DFT results

According to HSE06, the point defect B_Ge in alpha-quartz GeO2 (P3_121) has an E(0/-1) - E_VBM of 2.01 eV and an E_CBM - E(0/-1) of 3.46 eV. At the HSE06 level, N on Te's site in BaAl2Te4 (P4/nbm) (remark: further charges may be stable) shows an E(0/-1) - E_VBM of 0.38 eV and an E_CBM - E(0/-1) of 1.87 eV. At the HSE06 level, Mg on Al's site in Sr3AlSb3 (Cmce) shows an E(0/-1) - E_VBM of 0.03 eV and an E_CBM - E(0/-1) of 1.00 eV. At the DD-RSH-CAM level, N on O's site in BaZn(CO3)F2 (P63/m) shows an E(0/-1) - E_VBM of 4.77 eV and an E_CBM - E(0/-1) of 5.11 eV.